According to LAK on r²SCAN geometries, an In atom (bonded to 6 O; 2.57 Å from the defect) at interstitial H (charge -1; as a hydroxyl; nearest metals In at 2.6 Å, In at 2.6 Å, Ga at 2.7 Å, Ga at 2.8 Å and In at 2.8 Å) in low-density amorphous InGaZnO4 (5.24 g/cm³) (remark: such values missed their lab check, which had only other elements; a learned potential made the glass; metals trap two of the electrons, and in HSE06 such forms are almost never as stable as charge +1; the sign means little, as η is near 1) has a ¹¹⁵In NMR quadrupolar coupling parameter C_Q of -238 MHz.

According to HSE06 on r²SCAN geometries, an In atom (bonded to 5 O; 3.56 Å from the defect) at an O vacancy holding two H (charge +2; as one H on metal and a hydroxyl; the missing O was bonded to 1 In and 3 Zn; nearest metals Zn at 1.7 Å, Zn at 2.2 Å, Zn at 2.2 Å, In at 2.5 Å and Zn at 3.0 Å) in amorphous In-Ga-Zn-O (In:Ga:Zn = 2:1:3) (remark: such values missed their lab check, which had only other elements; a learned potential made the glass) has a ¹¹⁵In NMR quadrupolar coupling parameter C_Q of 191 MHz.

According to HSE06 on r²SCAN geometries, an In atom (bonded to 6 O; 2.86 Å from the defect) at interstitial H (charge -1; as a hydroxyl; nearest metals In at 2.6 Å, In at 2.7 Å, In at 2.7 Å, In at 2.8 Å and In at 2.9 Å) in In2O3 with an amorphous structure (remark: such values missed their lab check, which had only other elements; a learned potential made the glass; it may ionize in a larger cell; metals trap two of the electrons, and in HSE06 such forms are almost never as stable as charge +1) has a ¹¹⁵In NMR quadrupolar coupling parameter C_Q of 296 MHz.

At the DFT (r2SCAN) level, an In atom (bonded to 5 O; 3.86 Å from the defect) at interstitial H (charge +1; as a hydroxyl; nearest metals Ga at 2.3 Å, Ga at 2.3 Å, Zn at 2.7 Å, In at 2.8 Å and Zn at 3.0 Å) in amorphous In-Ga-Zn-O (In:Ga:Zn = 2:1:2) (remark: such values missed their lab check, which had only other elements; a learned potential made the glass; the sign means little, as η is near 1) shows a ¹¹⁵In NMR quadrupolar coupling parameter C_Q of -198 MHz and an EFG tensor asymmetry of 0.93.

At the LAK on r²SCAN geometries level, an In atom (bonded to 5 O; 3.36 Å from the defect) at interstitial H (charge +1; as a hydroxyl; nearest metals Zn at 2.3 Å, Zn at 2.6 Å, Zn at 2.7 Å, In at 2.8 Å and In at 2.8 Å) in amorphous In-Ga-Zn-O (In:Ga:Zn = 4:2:3) (remark: such values missed their lab check, which had only other elements; a learned potential made the glass; the sign means little, as η is near 1) shows a ¹¹⁵In NMR quadrupolar coupling parameter C_Q of 192 MHz.

According to DFT (r2SCAN), an In atom (bonded to 6 O; 3.57 Å from the defect) at interstitial H (charge -1; as H on metal; nearest metals Zn at 1.7 Å, Zn at 1.7 Å, In at 2.5 Å, Ga at 3.0 Å and Zn at 3.2 Å) in amorphous In-Ga-Zn-O (In:Ga:Zn = 2:1:1) (remark: such values missed their lab check, which had only other elements; a learned potential made the glass; usually not the lowest form at this charge) has a ¹¹⁵In NMR quadrupolar coupling parameter C_Q of 128 MHz and an EFG tensor asymmetry of 0.89.

At the LAK on r²SCAN geometries level, an In atom (bonded to 5 O and 1 H; to 5 O without the defect; 1.81 Å from the defect) at interstitial H (charge -1; as H on metal; nearest metals Zn at 1.8 Å, In at 1.8 Å, Ga at 2.3 Å, Zn at 2.6 Å and In at 3.5 Å) in amorphous In-Ga-Zn-O (In:Ga:Zn = 3:1:2) (remark: such values missed their lab check, which had only other elements; a learned potential made the glass; usually not the lowest form at this charge) shows a ¹¹⁵In NMR quadrupolar coupling parameter C_Q of -337 MHz.

At the LAK on r²SCAN geometries level, an In atom (neighbours O at 2.09, 2.10, 2.11, 2.28 and 2.36 Å; nearest metal Ga at 2.81 Å; 2.66 Å from the defect) at interstitial H (charge +1; as a hydroxyl; nearest metals In at 2.7 Å, In at 2.7 Å, Ga at 2.8 Å, In at 2.8 Å and In at 2.9 Å) in In-Ga-O in the amorphous phase (In:Ga at. ratio 1:1) (remark: such values missed their lab check, which had only other elements; a learned potential made the glass; includes a lasting rearrangement of the glass) shows a ¹¹⁵In NMR quadrupolar coupling parameter C_Q of 286 MHz and an EFG tensor asymmetry of 0.81.

At the DFT (r2SCAN) level, an In atom (bonded to 5 O; to 4 O without the defect; 3.70 Å from the defect) at an O vacancy holding two H (charge 0; as two H on metals; the missing O was bonded to 4 In; nearest metals In at 2.2 Å, In at 2.2 Å, In at 2.2 Å, In at 2.3 Å and In at 3.7 Å) in amorphous In-Ga-Zn-O (In:Ga:Zn = 4:1:1) (remark: such values missed their lab check, which had only other elements; a learned potential made the glass; includes a lasting rearrangement of the glass) shows a ¹¹⁵In NMR quadrupolar coupling parameter C_Q of 220 MHz and an EFG tensor asymmetry of 0.52.

According to LAK on r²SCAN geometries, an In atom (bonded to 6 O; 3.70 Å from the defect) at interstitial H (charge +1; as a hydroxyl; nearest metals In at 2.5 Å, In at 2.6 Å, In at 2.7 Å, In at 2.9 Å and In at 3.0 Å) in In-Zn-O in the amorphous phase (In:Zn at. ratio 5:1) (remark: such values missed their lab check, which had only other elements; a learned potential made the glass) has a ¹¹⁵In NMR quadrupolar coupling parameter C_Q of 211 MHz.

According to LAK on r²SCAN geometries, an In atom (bonded to 6 O at 2.10 to 2.50 Å) in amorphous In-Ga-Zn-O (In:Ga:Zn = 2:2:1) (sample 8, generated by quenching, no defect introduced) (remark: such values missed their lab check, which had only other elements; a learned potential made the glass) has a ¹¹⁵In NMR quadrupolar coupling parameter C_Q of 185 MHz.

According to HSE06 on r²SCAN geometries, an In atom (bonded to 5 O at 2.05 to 2.20 Å) in In-Zn-O in the amorphous phase (In:Zn at. ratio 2:1) (sample 1, generated by quenching, no defect introduced) (remark: such values missed their lab check, which had only other elements; a learned potential made the glass) has a ¹¹⁵In NMR quadrupolar coupling parameter C_Q of -224 MHz.

According to HSE06 on r²SCAN geometries, an In atom (bonded to 5 O; 3.85 Å from the defect) at interstitial H (charge +1; as a hydroxyl; nearest metals In at 2.4 Å, In at 2.6 Å, In at 2.7 Å, In at 2.7 Å and Ga at 2.9 Å) in In-Ga-O in the amorphous phase (In:Ga at. ratio 2:1) (remark: such values missed their lab check, which had only other elements; a learned potential made the glass) has a ¹¹⁵In NMR quadrupolar coupling parameter C_Q of -290 MHz.

According to r²SCAN with semicore states, an In atom (bonded to 6 O at 2.06 to 2.45 Å) in amorphous In-Ga-Zn oxide (In:Ga:Zn = 3:1:1) (defect-free, quenched sample 1) (remark: such values missed their lab check, which had only other elements; a learned potential made the glass) has a ¹¹⁵In NMR quadrupolar coupling parameter C_Q of 71 MHz.

According to LAK on r²SCAN geometries, an In atom (bonded to 6 O; 3.68 Å from the defect) at an O vacancy (charge 0; the missing O was bonded to 3 Ga; nearest metals Ga at 1.6 Å, Ga at 1.8 Å, Ga at 2.4 Å, Zn at 2.7 Å and Ga at 3.5 Å) in amorphous In-Ga-Zn-O (In:Ga:Zn = 1:2:1) (remark: such values missed their lab check, which had only other elements; a learned potential made the glass) has a ¹¹⁵In NMR quadrupolar coupling parameter C_Q of 192 MHz.

At the LAK on r²SCAN geometries level, an In atom (bonded to 5 O; to 6 O without the defect; 3.15 Å from the defect) at an O vacancy holding two H (charge +2; as one H on metal and a hydroxyl; the missing O was bonded to 2 In, 1 Ga and 1 Zn; nearest metals Ga at 1.9 Å, Zn at 2.4 Å, In at 2.7 Å, In at 3.0 Å and In at 3.7 Å) in amorphous In-Ga-Zn-O (In:Ga:Zn = 3:2:1) (remark: such values missed their lab check, which had only other elements; a learned potential made the glass) shows a ¹¹⁵In NMR quadrupolar coupling parameter C_Q of 227 MHz.

According to LAK on r²SCAN geometries, an In atom (bonded to 5 O; to 6 O without the defect; 2.36 Å from the defect) at an O vacancy holding two H (charge 0; as two H on metals; the missing O was bonded to 3 In and 1 Ga; nearest metals Ga at 1.9 Å, In at 2.3 Å, In at 2.3 Å, In at 2.4 Å and In at 3.5 Å) in amorphous In-Ga-Zn-O (In:Ga:Zn = 5:1:3) (remark: such values missed their lab check, which had only other elements; a learned potential made the glass) has a ¹¹⁵In NMR quadrupolar coupling parameter C_Q of 155 MHz.

At the HSE06 on r²SCAN geometries level, an In atom (bonded to 5 O; 3.21 Å from the defect) at an O vacancy holding one H (charge -1; as H on metal; the missing O was bonded to 1 In and 2 Zn; nearest metals Zn at 1.8 Å, Zn at 2.0 Å, In at 2.2 Å, In at 3.2 Å and Zn at 3.3 Å) in amorphous In-Zn oxide (In:Zn = 1:2) (remark: such values missed their lab check, which had only other elements; a learned potential made the glass; it may ionize in a larger cell; metals trap two of the electrons, and in HSE06 such forms are almost never as stable as charge +1) shows a ¹¹⁵In NMR quadrupolar coupling parameter C_Q of 331 MHz.

At the LAK on r²SCAN geometries level, an In atom (bonded to 5 O; 3.00 Å from the defect) at an O vacancy holding one H (charge -1; as H on metal; the missing O was bonded to 1 In and 2 Ga; nearest metals Ga at 1.7 Å, Ga at 1.9 Å, In at 2.0 Å, In at 3.2 Å and Ga at 3.2 Å) in In-Ga-O in the amorphous phase (In:Ga at. ratio 3:1) (remark: such values missed their lab check, which had only other elements; a learned potential made the glass; it may ionize in a larger cell; metals trap two of the electrons, and in HSE06 such forms are almost never as stable as charge +1) shows a ¹¹⁵In NMR quadrupolar coupling parameter C_Q of -175 MHz.

According to LAK on r²SCAN geometries, an In atom (with a share of the trapped electrons; neighbours O at 2.12, 2.14, 2.15, 2.21 and 2.25 Å; nearest metal Zn at 3.18 Å; 2.26 Å from the defect) at an O vacancy (charge 0; the missing O was bonded to 4 In; nearest metals In at 1.7 Å, In at 2.3 Å, In at 2.6 Å, In at 2.7 Å and Ga at 3.4 Å) in amorphous In-Ga-Zn oxide (In:Ga:Zn = 10:1:1) (remark: such values missed their lab check, which had only other elements; a learned potential made the glass; it may ionize in a larger cell) has a ¹¹⁵In NMR quadrupolar coupling parameter C_Q of -87 MHz and an EFG tensor asymmetry of 0.53.

According to LAK on r²SCAN geometries, an In atom (bonded to 5 O; 3.86 Å from the defect) at an O vacancy holding one H (charge +1; as H on metal; the missing O was bonded to 1 In and 2 Ga; nearest metals Ga at 2.0 Å, In at 2.0 Å, Ga at 2.4 Å, Ga at 3.5 Å and Zn at 3.5 Å) in amorphous In-Ga-Zn-O (In:Ga:Zn = 2:3:1) (remark: such values missed their lab check, which had only other elements; a learned potential made the glass) has a ¹¹⁵In NMR quadrupolar coupling parameter C_Q of 203 MHz.

At the HSE06 on r²SCAN geometries level, an In atom (with a share of the trapped electrons; neighbours O at 2.08, 2.14 and 2.23 Å; nearest metal In at 2.83 Å; 1.76 Å from the defect) at an O vacancy (charge 0; the missing O was bonded to 3 In; nearest metals In at 1.8 Å, In at 1.9 Å, In at 2.7 Å, Zn at 3.0 Å and Zn at 3.3 Å) in In-Zn-O in the amorphous phase (In:Zn at. ratio 1:1) (remark: such values missed their lab check, which had only other elements; a learned potential made the glass; the sign means little, as η is near 1) shows a ¹¹⁵In NMR quadrupolar coupling parameter C_Q of 284 MHz and an EFG tensor asymmetry of 0.99.

At the DFT (r2SCAN) level, an In atom (bonded to 6 O; 3.88 Å from the defect) at an O vacancy holding one H (charge -1; as H on metal; the missing O was bonded to 3 Ga; nearest metals Ga at 1.8 Å, Ga at 1.9 Å, Ga at 2.2 Å, Ga at 3.3 Å and Ga at 3.9 Å) in In-Ga-O in the amorphous phase (In:Ga at. ratio 1:5) (remark: such values missed their lab check, which had only other elements; a learned potential made the glass; metals trap two of the electrons, and in HSE06 such forms are almost never as stable as charge +1) shows a ¹¹⁵In NMR quadrupolar coupling parameter C_Q of 138 MHz and an EFG tensor asymmetry of 0.43.